Calculated properties

formula & system & functional & remark & areal density of Sc(film)–Mo(electrode) contacts [per nm²] & min. contact length (film Sc to electrode Mo) [Å] & average Sc(film)–Mo(electrode) contact distance [Å] \\
\hline
Mo(110)/wz-Al0.67Sc0.33N(0001)/Mo(110) heterostructure under short-circuit conditions & 8 cation planes thick, ordered alloy with zigzag chains of the rarer cation, bcc Mo strained to fit the film, abrupt single-domain model, with 2/3 N added for each outermost cation at its top interface, polarized away from the top interface, at the interface that the polarization points away from & r²SCAN+rVV10 & not checked against measurements; an electrode reconstructed & 14.5 & 2.95 & 3.42 \\